* CH3C(CH2)CH3 adsorbed on Si-terminated tetragonal WSi2(112): rev-vdW-DF2 adsorption zero-point energy difference, adsorbed minus free state 0.04 eV, net Bader charge of the adsorbate -1.14 e, ΔΦ upon adsorption (1 adsorbate per 1.24 nm²) -0.31 eV, upper end of the adsorbate's harmonic vibrational spectrum 2999 cm-1
* IGZO (InGaZnO4) (P2/m), Zn_Ga–Si_Ga center, Ga and Zn ordered in rows, charge +1, spin 1/2, about C1 symmetry, nucleus: O with 2 Ga at 1.91 to 2.14 Å and 2 Zn at 1.98 to 2.01 Å, 2.64 Å from the atom with the most spin: r2SCAN on HSE06 geometries (remark: in a test radical the isotropic part was over 25% off the all-electron value) ¹⁷O A_iso -10.2 MHz, A_dip(¹⁷O) (A∥ = A_iso + 2A_dip) -11.4 MHz
* the first transition state in the aqueous cleavage of the In-O bond of In(OH)2(H2O)-OIn(OH)2(H2O) (a cluster model of In2O3) by HF with H3O⁺, 3 further explicit waters, etchant at 1 mol/L, its parts already together, a path on which the metal first binds the new group; at this point: In-F forms: B3LYP-D4/C-PCM length of the In–O bond to the leaving group 2.097 Å, imag. freq. (abs. value) 108 cm-1, bond-forming In–F distance 2.769 Å, bond angle between the attacking and departing groups 74 °
* non-crystalline In–Ga–Zn oxide with [In]:[Ga]:[Zn] = 5:1:3, Ga atom (bonded to 4 O; 3.69 Å from the defect) at interstitial H (charge +1; as a hydroxyl; nearest metals In at 2.6 Å, Zn at 2.6 Å, In at 2.6 Å, In at 2.6 Å and In at 2.7 Å): r2SCAN meta-GGA (remark: such values missed their lab check; a learned potential made the glass) ⁷¹Ga C_Q -14.8 MHz, EFG tensor asymmetry 0.30
* non-crystalline Ga2O3, H atom (neighbours Ga at 1.64 Å (which has 3 O), Ga at 2.05 Å (3 O); nearest O at 2.56 and 2.73 Å) at an O vacancy holding one H (charge 0; as H on metal; the missing O was bonded to 3 Ga; nearest metals Ga at 1.8 Å, Ga at 2.2 Å, Ga at 2.2 Å, Ga at 3.0 Å and Ga at 3.2 Å): HSE06 on r2SCAN geometries (remark: a learned potential made the glass; this form is never the stable one in HSE06) s-orbital spin population in the atom's PAW sphere -0.001 electrons
* diffusion of the Ni self-interstitial along the coincidence interface of Si-terminated NiSi2(111) with Ta-terminated WC-type TaN(0001), matched at 7:12 surface cells, rotated by 10.9°, TaN strained by -1% and -1%: DFT (PBEsol) (remark: the same calculation in r2SCAN missed its lab check; an idealized interface) defect segregation energy with respect to bulk NiSi2 (negative = bound) -1.72 eV
* reaction Co(iPr-amd)2* + H* → Co(iPr-amd)* + HiPr-amd* on Co(0001), HiPr-amd: N,N'-diisopropylacetamidine, iPr-amd: N,N'-diisopropylacetamidinate: rev-vdW-DF2 (remark: the saddle is only one stage's, and another may be higher; the barrier may be far too high, as the path may not begin at the reactant's lowest pose; DFT didn't follow the whole path) cobalt-nitrogen distance in the activated complex (bond being broken) 1.95 Å, N-H bond length in the transition state (forming bond) 1.44 Å, absolute value of the transition-state imaginary frequency, frozen slab 1077 cm-1, net Bader charge of the adsorbate at the transition state -0.84 e, zero-point vibrational energy correction to the forward reaction barrier -0.03 eV
* TiCl4 + SiH3 → TiCl3 + SiH3Cl reaction with all species adsorbed on Si-terminated TiSi2(111) in the C54 structure: rev-vdW-DF2 (remark: this method missed its lab check; further bonds break past the saddle) E_TS − E_IS, with the reactants adsorbed separately as the initial state 0.40 eV